## BaAg2SiSe2Te2 (space group Fmm2)
hybrid DFT (HSE06) results
formation energy: -0.79 eV/atom

## ordered In0.5Ga0.5P (space group Cmmm)
MACE-MPA-0 (machine-learned potential) results
formation energy: -0.23 eV/atom